bare InP(110), etch step *InCl + Cl2(g) → *InCl-Cl + Cl (on 1 P), where Cl is shared with In (Cl2 splitting its Cl-Cl bond; once the site has reacted with 1 Cl2), 1.47 nm² cell / r2SCAN+rVV10 (remark: the saddle covers only a later part of the step) / q$_{Bader}$(In, reacting atom) at the TS: 1.27 e / q$_{Bader}$(P, reacting atom) at the TS: -0.08 e